compound; system; method; remark; result
dissociation of adsorbed SiH2F into adsorbed SiHF and H on the Co/Si-terminated CoSi2(110) surface; -; r²SCAN+rVV10//rev-vdW-DF2; not checked against measurements; energy change of the surface reaction, each species adsorbed on its own 0.03 eV
otherwise clean Ge(001)-2×1 at ε∥ = −1.5%; "reaction SiH2Cl* → SiHCl* + H* (decomposition of an adsorbed fragment; the group's H moves to a surface Ge atom that is three or more bonds from its site, and its Si atom bonds to a surface Ge atom that is two bonds from its site) at the two atoms of one dimer (Ge-SiH2Cl and Ge-Cl), 2.48 nm² cell"; rev-vdW-DF2//r²SCAN+rVV10; "not checked against measurements; a state with two lone dangling bonds may have a lower, spin-polarized form; other bonds change too; the reference surface relaxed to a lower form; the surface rearranged as it relaxed"; reaction energy (ΔE_rxn) 0.66 eV
H-containing amorphous SiOCN (11 at.% H, simulated as Si40O40N18C10H14); reaction Si-O + HCl → Si-Cl + H-O of one molecule with one Si-O bond, at one 1.6 Å bond picked as typical, with the attacked Si bonded to 4 O, and the leaving O to 2 Si at an angle of 142° to the bond; PBE0-D3(BJ) on r²SCAN+rVV10 geometries; "the same calculation in r2SCAN+rVV10 missed its lab check on reaction energies; the glass is a bond-switching model; the attacked bond doesn't fully break"; reaction energy ΔE referenced to the isolated molecule and the bare glass, negative if favorable 1.54 eV
SiH2Cl2* → SiHCl2* + H* on the Si-terminated MnP-type RhSi(011) surface (b < a < c setting) with 12.6 Si nm⁻² preadsorbed; 1.58 nm² cell; RPBE//rev-vdW-DF2; "not checked against measurements; the search may have missed a lower arrangement of the layer"; energy change of the surface reaction, each species adsorbed on its own -0.71 eV